Computed values

When a vanadium interstitial defect in cubic columbium carbide (Fm-3m) is calculated with PBEsol on r²SCAN geometries (remark: not checked against measurements; the ideal crystal is unstable in this method), the dissolution energy of V, referenced to bulk V is 6.49 eV.
When a surface Ru atom (bonded to 9 Ru, and to N of the adsorbate; 1.2 Å below the adsorbate-free surface's top heavy atom) beside intact adsorbed (3-aminopropyl)triethoxysilane on Ru(0001) surface with a 1/4 ML p(2×2) oxygen adlayer in hcp hollow sites (surface coverage 0.57 nm⁻²) is calculated with r²SCAN ΔSCF on r²SCAN+rVV10 geometries (remark: its lab check passed, but had no case like this), the Ru 3d5/2 binding energy (referenced to the Fermi level, calibrated to one measured line) is 279.68 eV, the Ru 3d5/2 relative binding energy (substrate line set to zero) is -0.31 eV, the initial-state term of ΔE_B(Ru 3d5/2) relative to the substrate line is -0.28 eV and the final-state relaxation term in BE(Ru 3d5/2) − BE(substrate Ru 3d5/2) is -0.03 eV.
When Sb in place of one Si atom 0.7 Å below the Si/Ti-terminated TiSi(210) surface (axes b < c < a) is calculated with BEEF-vdW on rescaled rev-vdW-DF2 geometries (remark: the same calculation in rev-vdW-DF2 missed its lab check on pure metals), the substitutional impurity formation energy (μ_Sb set by gaseous SbH3 minus 3/2 H2, μ_Si by bulk solid Si) is -0.65 eV and the energy change on moving the impurity to this site from an equivalent site 5.0 Å below the surface is -1.32 eV.
We ran LAK on r²SCAN geometries on an O atom (bonded to 1 In and 2 Ga; 2.37 Å from the defect) at an O vacancy holding one H (charge +1; as H on metal; the missing O was bonded to 3 Ga; nearest metals Ga at 1.5 Å, Ga at 1.9 Å, Ga at 3.4 Å, Ga at 3.6 Å and Ga at 3.6 Å) in amorphous In-Ga mixed oxide with a molar In-to-Ga ratio of 1:5 (remark: such values missed their lab check; a learned potential made the glass; includes a lasting rearrangement of the glass) and found that its oxygen-17 quadrupolar coupling C_Q is 4.04 MHz.
When a surface O atom (bonded to H and 3 Zn; donating an H bond to O; 1.6 Å below the adsorbate-free surface's top heavy atom) beside reacted MoF6 (turned into F6MoO (with O from the slab, on Zn)) on hydroxylated wurtzite ZnO(10-10) with 3.0 terminal OH, 3.0 bridging OH and 3.0 H2O per nm² (surface coverage 0.75 nm⁻²) is calculated with r²SCAN+rVV10 (remark: other products may be lower), the O–H bond length is 0.98 angstrom, the smallest bond length d(O–Zn) is 2.00 angstrom, the longest O–Zn bond length is 2.04 angstrom and the H-to-acceptor separation in the H bond donated to oxygen is 1.86 angstrom.
We ran ωB97X-D3(BJ) on the gas-phase reaction between MoO2Br2 and HBr yielding the addition product MoO(OH)Br3 and found that its Hirshfeld partial charge on Mo in the reaction product is 0.80 e.
When the reaction of BBr(OCH3)2 with CH3OH to form B(OCH3)3 and HBr in the gas phase is calculated with ωB97X-D3(BJ), the reaction entropy ΔS_r (298 K, 1 bar) is -31.9 J/(mol K) and the ZPE contribution to the enthalpy of reaction is -7.3 kJ mol⁻¹.
We ran PW6B95-D3(BJ)//ωB97X-D3(BJ) on the gas-phase protolysis Sc(Me-amd)3 + H2O2 → Sc(Me-amd)2(OOH) + HMe-amd (HMe-amd: N,N'-dimethylacetamidine, Me-amd: N,N'-dimethylacetamidinate) (remark: the same calculation in ωB97M-V missed its lab check on activation energies; the saddle lies below the separated products) and found that its enthalpy barrier at 298 K with respect to the free reactants on the singlet potential energy surface is -56.9 kJ mol⁻¹.